DFT results

clean alpha-Al2O3 (1-102), ordered monolayer of the carboxylic acid C11H5F17O2 (R-COOH → RCOO* + H*, R = 1H,1H,2H,2H-perfluorodecyl, H* on a surface anion) / optB88-vdW on rev-vdW-DF2 geometries (remark: this kind of calculation missed its lab check) / surface density that minimises the energy per adsorbed molecule (2.05, 2.74 and 3.08 compared): 2.05 molecules/nm²